DFT results

According to r2SCAN+rVV10 with HSE06 band edges, a vertical Mg(OH)2/InSe heterostructure of monolayers has a conduction-band offset (Mg(OH)2 minus InSe) of 3.10 eV.
At the r2SCAN+rVV10 with HSE06 band edges level, GaS on HgI2 shows a conduction-band offset (GaS minus HgI2) of 0.367 eV.
At the r2SCAN+rVV10 with HSE06 band edges level, a vertical PtSeS/PtS2 heterostructure of monolayers shows a conduction-band offset (PtSeS minus PtS2) of -0.326 eV.
According to r2SCAN+rVV10 with HSE06 band edges, a vertical PtSTe/HfS3 heterostructure of monolayers has a conduction-band offset (PtSTe minus HfS3) of 0.835 eV.
According to r2SCAN+rVV10 with HSE06 band edges, a vertical HfS2/MgAl2S4 heterostructure of monolayers has a conduction-band offset (HfS2 minus MgAl2S4) of -1.95 eV.
According to r2SCAN+rVV10 with HSE06 band edges, a vertical WSeS/MoS2 heterostructure of monolayers has a conduction-band offset (WSeS minus MoS2) of 0.158 eV.
According to r2SCAN+rVV10 with HSE06 band edges, BiITe on WSe2 has a conduction-band offset (BiITe minus WSe2) of -1.08 eV.
At the r2SCAN+rVV10 with HSE06 band edges level, a vertical MgCl2/HfNCl heterostructure of monolayers shows a conduction-band offset (MgCl2 minus HfNCl) of 2.34 eV.
According to r2SCAN+rVV10 with HSE06 band edges, a vertical WSTe/ZrSSe heterostructure of monolayers (remark: unreliable, as it has next to no gap) has a conduction-band offset (WSTe minus ZrSSe) of 1.38 eV.
According to r2SCAN+rVV10 with HSE06 band edges, a vertical BiClTe/TiNBr heterostructure of monolayers has a conduction-band offset (BiClTe minus TiNBr) of 0.914 eV.
According to r2SCAN+rVV10 with HSE06 band edges, a vertical PtTeSe/MoSTe heterostructure of monolayers (remark: unreliable, as it has next to no gap) has a conduction-band offset (PtTeSe minus MoSTe) of -1.03 eV.
According to r2SCAN+rVV10 with HSE06 band edges, a vertical LaOI/MgAl2S4 heterostructure of monolayers has a conduction-band offset (LaOI minus MgAl2S4) of 0.445 eV.
At the r2SCAN+rVV10 with HSE06 band edges level, a vertical CaI2/CdI2 heterostructure of monolayers shows a conduction-band offset (CaI2 minus CdI2) of 1.11 eV.
According to r2SCAN+rVV10 with HSE06 band edges, a vertical SnS/WTeS heterostructure of monolayers has a conduction-band offset (SnS minus WTeS) of 1.28 eV.
At the r2SCAN+rVV10 with HSE06 band edges level, Ca(OH)2 on arsenene shows a conduction-band offset (Ca(OH)2 minus arsenene) of 2.49 eV.
According to r2SCAN+rVV10 with HSE06 band edges, a vertical ZrSe2/BiI3 heterostructure of monolayers has a conduction-band offset (ZrSe2 minus BiI3) of -0.256 eV.
At the r2SCAN+rVV10 with HSE06 band edges level, a vertical HfNBr/HfNI heterostructure of monolayers shows a conduction-band offset (HfNBr minus HfNI) of -0.186 eV.
At the r2SCAN+rVV10 with HSE06 band edges level, a vertical HgI2/WS2 heterostructure of monolayers shows a conduction-band offset (HgI2 minus WS2) of -0.0771 eV.
According to r2SCAN+rVV10 with HSE06 band edges, a vertical ZrNBr/GeH heterostructure of monolayers has a conduction-band offset (ZrNBr minus GeH) of -1.26 eV.
According to r2SCAN+rVV10 with HSE06 band edges, a vertical InOBr/WSeTe heterostructure of monolayers has a conduction-band offset (InOBr minus WSeTe) of -1.08 eV.
According to r2SCAN+rVV10 with HSE06 band edges, a vertical SrFI/MoSTe heterostructure of monolayers has a conduction-band offset (SrFI minus MoSTe) of 1.45 eV.
According to r2SCAN+rVV10 with HSE06 band edges, a vertical Bi2Te2S/TiNBr heterostructure of monolayers (remark: unreliable, as it has next to no gap) has a conduction-band offset (Bi2Te2S minus TiNBr) of 0.361 eV.
At the r2SCAN+rVV10 with HSE06 band edges level, PtSe2 on PtSeS shows a conduction-band offset (PtSe2 minus PtSeS) of 0.365 eV.
At the r2SCAN+rVV10 with HSE06 band edges level, a vertical W0.5Mo0.5Se2/HfSe2 heterostructure of monolayers shows a conduction-band offset (W0.5Mo0.5Se2 minus HfSe2) of 1.04 eV.
According to r2SCAN+rVV10 with HSE06 band edges, a vertical PtTe2/PtSeS heterostructure of monolayers (remark: unreliable, as it has next to no gap) has a conduction-band offset (PtTe2 minus PtSeS) of 0.416 eV.
According to r2SCAN+rVV10 with HSE06 band edges, InSe on MoO3 (remark: unreliable, as it has next to no gap) has a conduction-band offset (InSe minus MoO3) of 1.68 eV.
According to r2SCAN+rVV10 with HSE06 band edges, a vertical HfSeS/In2Se3-oct heterostructure of monolayers has a conduction-band offset (HfSeS minus In2Se3-oct) of 0.657 eV.
At the r2SCAN+rVV10 with HSE06 band edges level, GeBi2Te4 on MoSe2 shows a conduction-band offset (GeBi2Te4 minus MoSe2) of -0.887 eV.
At the r2SCAN+rVV10 with HSE06 band edges level, a vertical GeS/BiOI heterostructure of monolayers shows a conduction-band offset (GeS minus BiOI) of 1.67 eV.
According to r2SCAN+rVV10 with HSE06 band edges, a vertical MgBr2/MoSTe heterostructure of monolayers has a conduction-band offset (MgBr2 minus MoSTe) of 1.07 eV.
At the r2SCAN+rVV10 with HSE06 band edges level, a vertical Bi2Te2S/GaSe heterostructure of monolayers shows a conduction-band offset (Bi2Te2S minus GaSe) of -1.53 eV.
At the r2SCAN+rVV10 with HSE06 band edges level, a vertical Cu2WS4/WSTe heterostructure of monolayers shows a conduction-band offset (Cu2WS4 minus WSTe) of -0.841 eV.